Simulation summary

When monoclinic UNiRbTe3 (No. 11) is calculated with HSE06, the calculated E_gap is 0.79 eV.